First-principles data

amorphous SiBCN with 8 at.% H (Si28B24N54C8H10 model), reaction Si-C + H2O → Si-OH + H-C of one molecule with one Si-C bond, scission of one typical 2.01 Å bond, first shell of attacked Si: 2 N + 2 C, of departing C: 4 Si, Si–C–Si angles involving this bond 91°, 115° and 117° by r2SCAN+rVV10 (remark: the glass is a bond-switching model; this glass's gap and easiest reactions may be those of defects; rough, as the saddle's unstable mode wasn't resolved) => zero-point energy (ZPE) contribution to the transition state energy, referenced to the isolated molecule and the empty glass 0.10 eV
the gas-phase dissociation Si(OH)2(OEt) → Si(OH)(OEt) + OH by ωB97M-V//ωB97X-D3(BJ) (remark: not checked against measurements) => bond dissociation energy (BDE) at 0 K 3.21 eV
gaseous TiCpH3, name: (cyclopentadienyl)trihydridotitanium by ωB97M-V//ωB97X-D3(BJ) => proportion of Ti 3d character in the extra electron's orbital in the optimised anion structure 90 %, proportion of C 2p character in the extra electron's orbital in the optimised anion structure 5 %, rms radius of the added electron's orbital at the anion equilibrium geometry 1.2 Å
the aqueous cleavage of the Ge-Si bond of Ge(GeH3)2(OH)-SiH3 (a cluster model of SiGe) by HF, 3 further explicit waters, etchant at 1 mol/L, direct path with no adduct by ωB97M-V/C-PCM//B3LYP-D4 (remark: this method missed its lab check; ωB97M-V's barriers for Ge and SiGe are far above those from measured etch rates) => activation free energy at 25 °C (largest rise from the reactants or any earlier minimum) 165.8 kJ/mol, log10 of the Eyring rate constant per bond (s⁻¹) at 25 °C and 1 M etchant -16.2
methylated amorphous SiO2 (a model of SiOCH), with 2.8 Si-CH3 and 1.4 OH per nm², reaction [C2H3O2]* + MoO2Cl2 → Cl* + [C2H3O2]MoO2Cl at a full inhibitor layer of acetic acid (bound by AcOH + OH* → C2H3O2* + H2O; 0.7 per nm²), 1.45 nm² cell by HSE06-D3(BJ)//r2SCAN+rVV10 (remark: not checked against measurements; one patch of a glass that a learned potential made; the slab may have a lower form) => E(adsorbed products) − E(separated reactants) -0.54 eV, net reaction energy with reactants and products at infinite separation 0.27 eV
polar o-ZrO2 with 6.25% of the cations replaced by Yb and 1.56% of the O sites left vacant as compensation, zero stress, one Zr30Yb2O63 special quasirandom structure (SQS) by DFT-LDA (remark: not checked against measurements) => unit-cell edge length a 5.217 Å, unit-cell dimension along the b axis 5.028 Å, cell length c 5.055 Å
otherwise H-covered Si(110), reaction Cl* + H* → HCl(g) (recombinative desorption) at two bonded surface atoms (Si-Cl and Si-H), 1.25 nm² cell by r2SCAN+rVV10 (remark: not checked against measurements) => energy of reaction to the separated products 3.12 eV, energy of reaction to the adsorbed products (desorption not included) 2.81 eV, energy cost of desorbing the gaseous product from the surface 0.30 eV
amorphous Si2N2O surface terminated with 1.7 NH2, 3.4 OH and 3.4 NH groups per nm², SiH3Cl adsorbed, cell footprint 1.18 nm², gas pressure set to 10 Pa by transition-state theory on ωB97M-V//r2SCAN+rVV10 (remark: not checked against measurements; one patch of a glass that a learned potential made; the slab has a lower form) => log10 of the equilibrium fractional coverage by the intact molecule at 250 °C, ignoring reactions -7.7
[VCl6]⁻ anion in water, singlet state, octahedral geometry by ωB97M-V/SMD//B3LYP-D4 with no outer waters => WBI(V–Cl) 0.83
gaseous SiH(NHtBu), name: (tert-butylamido)hydridosilicon by binary-encounter-Bethe (BEB) theory on Hartree-Fock orbitals with an ωB97M-V threshold (remark: not checked against measurements) => total electron-impact ionization cross section Q_ion(70 eV) 16.5 Å², total electron-impact ionization cross section Q_ion(100 eV) 15.8 Å², total electron-impact ionization cross section Q_ion(200 eV) 12.4 Å², total electron-impact ionization cross section Q_ion(500 eV) 7.15 Å², total electron-impact ionization cross section Q_ion(1000 eV) 4.31 Å²
HfN (space group Fm-3m), sulfur atoms randomly occupying nitrogen lattice sites, concentration 24% on the nitrogen sublattice, 12.0 per 100 sites overall by GGA-PBEsol => typical S–S NN distance 3.12 Å, typical shortest S–N distance for each S atom 3.21 Å, typical shortest S–Hf distance for each S atom 2.43 Å, typical N–N NN distance 3.18 Å, typical shortest N–Hf distance for each N atom 2.19 Å, typical Hf–Hf NN distance 3.02 Å
the gas-phase dissociative electron attachment e⁻ + i-C4H10 → tBu + H⁻, parent molecule: isobutane by CCSD(T)//ωB97X-D3(BJ) (remark: not checked against measurements) => thermochemical reaction threshold ΔE(0 K) 3.38 eV